Calculated properties

compound & space group & case & functional & A_iso(¹³C) [MHz] & ¹³C anisotropic hyperfine parameter b (A∥ = a + 2b) [MHz] & net spin within the atom's Voronoi cell [electrons] \\
\hline
4H-SiC & P63mc, no. 186 & Ta replacing Si (Ta_Si), 4H polytype, charge -1, spin 1, on the quasi-cubic site of Si, about C3v symmetry, nucleus: C with 4 Si at 1.88 Å, 4.22 Å from the atom with the most spin, mean of 6 alike & PBEsol on HSE06 geometries & 11.0 & 0.47 & 0.014 \\
C & Fd-3m, no. 227 & Al–N complex (Al_C–N_C), charge -1, spin 1/2, about Cs symmetry, nucleus: C with 3 C at 1.49 to 1.50 Å, with the most spin & DD-PBE0 on HSE06 geometries & 179 & 61.4 & 0.516 \\